compound  space group  method  result
InGa3Sb2As2  Amm2  PBEsol  polycrystalline shear modulus in the Voigt-Reuss-Hill approximation 30.56 GPa; Young's modulus (Voigt–Reuss–Hill average) 77.42 GPa; νH 0.267; empirically predicted hardness HV 4.615 GPa; polycrystalline P-wave velocity 4.170 km s⁻¹; polycrystalline transverse sound velocity 2.353 km s⁻¹
SrPbTi2SnO8  Cm  PBEsol  polycrystalline shear modulus in the Voigt-Reuss-Hill approximation 30.91 GPa; Young's modulus (Voigt–Reuss–Hill average) 84.92 GPa; νH 0.374; polycrystalline P-wave velocity 5.131 km s⁻¹; polycrystalline transverse sound velocity 2.303 km s⁻¹
ZnSnS2  Pmc21  r2SCAN+rVV10  polycrystalline shear modulus in the Voigt-Reuss-Hill approximation 12.62 GPa; Young's modulus (Voigt–Reuss–Hill average) 31.39 GPa; ω_max(Γ) of the simulation cell 358.4 cm⁻¹; νH 0.243
Cd7STe6  R-3m  PBEsol  polycrystalline shear modulus in the Voigt-Reuss-Hill approximation 23.19 GPa; Young's modulus (Voigt–Reuss–Hill average) 61.54 GPa; C11 86.76 GPa; C12 44.04 GPa; C13 46.63 GPa; C33 84.81 GPa